Q: What does PBEsol ΔSCF on HSE06 geometries give for an In atom (bonded to 6 O at 2.05 to 2.38 Å; 3.5 Å into the amorphous InGaZnO4 from the interface) in a stack of amorphous Al$_2$O$_3$/amorphous InGaZnO$_4$ heterostructure (remark: atoms' shifts narrowly missed their lab check; one small model of the interface)?
A: The ΔBE(In 3d) vs. the amorphous InGaZnO$_4$ interior mean is -0.07 eV, the initial-state In 3d core-level shift with respect to the average line position inside the a-InGaZnO$_4$ is -0.14 eV and the In 3d binding-energy shift due to final-state effects (reference: average line inside the amorphous InGaZnO$_4$ film) is 0.07 eV.

Task: estimate the LAK ΔSCF on r2SCAN geometries result for an In atom (neighbours O at 2.18, 2.28, 2.34, 2.39, 2.40 and 2.46 Å; H at 1.90 Å; nearest metal Ga at 3.04 Å; 1.9 Å from the defect) at interstitial H (charge -1; as H on metal; nearest metals In at 1.9 Å, In at 2.0 Å, Zn at 3.1 Å, Zn at 3.2 Å and In at 3.3 Å) in non-crystalline In–Ga–Zn oxide with [In]:[Ga]:[Zn] = 2:1:2 (remark: not checked against measurements; a learned potential made the glass; the structure isn't a minimum in HSE06; usually not the lowest form at this charge; without the cell's charged background, about 0.2 eV higher per unit of positive charge).
Answer: In 3d core-level shift (CLS) from the mean In binding energy in the pristine film 0.19 eV